r2SCAN+rVV10 run on SnAsSe3 in P6_3mc, #186 finished: permittivity at 633 nm (ε1) = 11, permittivity at 633 nm (ε2) = 26